Calculated properties

Formula & Symmetry & Functional & Result & measured \\
\hline
Mg2HgZnS4 & I-42m & HSE06 & high-frequency relative permittivity 4.86; refraction index 2.20; birefringence 0.065; below-gap reflectance 0.141; electronic part of the polarisability (αel) 24.3 Å³ per formula unit & - \\
Zn2SnSiAs4 & I-4 & r2SCAN & high-frequency relative permittivity 12.1; ε_ion 2.03; refraction index 3.48; birefringence 0.013; below-gap reflectance 0.306; electronic part of the polarisability (αel) 35.1 Å³ per formula unit & - \\
V2O5 & Pnma & HSE06 & high-frequency relative permittivity 4.40; refraction index 2.10; birefringence 0.337; below-gap reflectance 0.126; electronic part of the polarisability (αel) 11.0 Å³ per formula unit & V2O5 (Pmmn): electronic permittivity 4, refractive index 2.42 \\
La2MgMoO6 & P-1 & r²SCAN+U and HSE06 & high-frequency relative permittivity 4.62; ε_ion 21.2; refraction index 2.15; birefringence 0.064; below-gap reflectance 0.133; electronic part of the polarisability (αel) 16.6 Å³ per formula unit & - \\
Ba7Nb3O15 & P1 & r²SCAN and HSE06 & high-frequency relative permittivity 3.96; ε_ion 18.9; refraction index 1.99; birefringence 0.088; below-gap reflectance 0.109; electronic part of the polarisability (αel) 49.4 Å³ per formula unit & - \\
Ta2Co2AlSb & I-42d & HSE06 & high-frequency relative permittivity 18.3; refraction index 4.28; birefringence 0.010; below-gap reflectance 0.386; electronic part of the polarisability (αel) 20.0 Å³ per formula unit & - \\
La3ScO6 & Cmc21 & HSE06 & high-frequency relative permittivity 3.84; refraction index 1.96; birefringence 0.020; below-gap reflectance 0.105; electronic part of the polarisability (αel) 18.9 Å³ per formula unit & - \\
Cr(N2H5)2(SO4)2 & P-1 & HSE06 & high-frequency relative permittivity 2.58; refraction index 1.61; birefringence 0.033; below-gap reflectance 0.054; electronic part of the polarisability (αel) 17.5 Å³ per formula unit & - \\
Ag2P2O7 & C2/c & r²SCAN and HSE06 & high-frequency relative permittivity 4.04; ε_ion 3.31; refraction index 2.01; birefringence 0.214; below-gap reflectance 0.112; electronic part of the polarisability (αel) 17.8 Å³ per formula unit & - \\
Zn2In2O5 & P63/mmc & r2SCAN & high-frequency relative permittivity 4.46; ε_ion 9.42; refraction index 2.11; birefringence 0.037; below-gap reflectance 0.128; electronic part of the polarisability (αel) 14.8 Å³ per formula unit & Zn2In2O5 (phase not stated): refractive index 2.4 (film, approximate value) \\
La2NiRuO6 & P21/c & PBEsol+U & high-frequency relative permittivity 6.47; ε_ion 15.1; refraction index 2.54; birefringence 0.044; below-gap reflectance 0.190; electronic part of the polarisability (αel) 18.8 Å³ per formula unit & - \\
AlN & R3m & HSE06 & high-frequency relative permittivity 4.19; refraction index 2.05; birefringence 0.017; below-gap reflectance 0.118; electronic part of the polarisability (αel) 2.56 Å³ per formula unit & AlN (P63mc): electronic permittivity 4.6, refractive index 2.11 (at 1550 nm, 300 K) \\
Zr2Pt2GaSb & I-42d & HSE06 & high-frequency relative permittivity 15.2; refraction index 3.90; birefringence 0.003; below-gap reflectance 0.350; electronic part of the polarisability (αel) 24.5 Å³ per formula unit & - \\
KGdPdO3 & C2/m & HSE06 & high-frequency relative permittivity 4.42; refraction index 2.10; birefringence 0.347; below-gap reflectance 0.126; electronic part of the polarisability (αel) 11.5 Å³ per formula unit & - \\
Mn2FeF6 & P42/mnm & HSE06 & high-frequency relative permittivity 2.32; refraction index 1.52; birefringence 0.021; below-gap reflectance 0.043; electronic part of the polarisability (αel) 8.45 Å³ per formula unit & - \\
Ca2Mn3O8 & C2/m & r²SCAN+U and HSE06 & high-frequency relative permittivity 4.87; ε_ion 7.95; refraction index 2.21; birefringence 0.468; below-gap reflectance 0.141; electronic part of the polarisability (αel) 20.2 Å³ per formula unit & - \\